2×1-reconstructed (100) face of silicon with each row consisting of identically oriented NH2–Si–Si–H dimers, band of the antisymmetric N-H stretch of weakly hydrogen-bonded NH2 bonded to Si (one mode per cell) at the reacting site after the step N-H* + MoO2Cl2 → N-MoO2Cl* + HCl, simulation cell of 1.2 nm²; rev-vdW-DF2 (remark: the product may have lower forms); harmonic vibrational frequency: 3505 cm-1